DFT results

[DFT (PBEsol)] CaCd4Se4Te (Cm) (remark: doubtful: the cell and its end members may not have kept one structure): excess enthalpy over a mechanical mixture of I4/m Ca5Se4Te and I4/m Cd5Se4Te = 7.446 meV per atom
[SevenNet-l3i5 (machine-learned potential)] Ca3Cd2Se4Te (Cm) (remark: doubtful: the cell and its end members may not have kept one structure): excess enthalpy over a mechanical mixture of I4/m Ca5Se4Te and I4/m Cd5Se4Te = 2.152 meV per atom